According to HISS, CoIrMoW (space group Pmmm) has a lowest optical phonon frequency at Γ (imaginary shown as negative) of 128.5 cm^-1.
When unstrained C (diamond, Fd-3m) is measured, the thermal conductivity is 2000 W/(m K). At the GGA-PBEsol level, carbon (space group Fd-3m) (+1.2% (110) biaxial strain) shows a lowest optical phonon frequency at Γ (imaginary shown as negative) of 1264 cm^-1, a κ_l,avg (300 K) of 2127 W/m·K and an average κ_L at 300 K (isotopically pure) of 2971 W/m·K.
At the r²SCAN level, MgZr2ScN (space group P4/mmm) (with the lattice vectors of ScZr2ZnN) shows a lowest optical phonon frequency at Γ (imaginary shown as negative) of 193.2 cm^-1.
According to rVV10, SiCl3 (space group R-3) (at 4 GPa) has a lowest optical phonon frequency at Γ (imaginary shown as negative) of 56.23 cm^-1.
At the PET-OMat-S (machine-learned potential) level, Cd3S2Se (space group C2/c) shows a lowest optical phonon frequency at Γ (imaginary shown as negative) of 18.39 cm^-1.
At the GGA-PBEsol level, ordered BaTeSe0.5S0.5 (space group P1) shows a lowest optical phonon frequency at Γ (imaginary shown as negative) of 30.19 cm^-1.
At the GGA-PBEsol level, Cs4BeP2 (space group R-3m) shows a lowest optical phonon frequency at Γ (imaginary shown as negative) of 37.42 cm^-1, an average high-frequency dielectric constant of 5.154 and a mean long-wavelength refractive index of 2.270.
According to HSE, InMgBr2Cl (space group P4/mmm) (+3% strain along [110], no Poisson relaxation) has a lowest optical phonon frequency at Γ (imaginary shown as negative) of -32.80 cm^-1.
At the r²SCAN level, ZnNiV4 (space group P4/mmm) shows a lowest optical phonon frequency at Γ (imaginary shown as negative) of 83.33 cm^-1.
According to PET-OMAD-S (machine-learned potential), HfMgNa2Te4 (space group P2/m) has a lowest optical phonon frequency at Γ (imaginary shown as negative) of 36.62 cm^-1.
At the HISS level, R-niobia (-2% uniaxial strain parallel to [001]) shows a lowest optical phonon frequency at Γ (imaginary shown as negative) of 124.0 cm^-1.
At the rVV10 level, GeSc2Te4 (space group R-3m) (+1.5% (0001) biaxial strain) shows a lowest optical phonon frequency at Γ (imaginary shown as negative) of 38.24 cm^-1.